Computed values

- rock-salt MgO, germanium interstitial, lowest-energy state along the hop path: DFT (r2SCAN) (remark: not checked against measurements) relaxation volume (charge +2, Fermi level at the valence band top) 30.6 Å³, relaxation volume (charge +2, Fermi level at the conduction band bottom) 50.2 Å³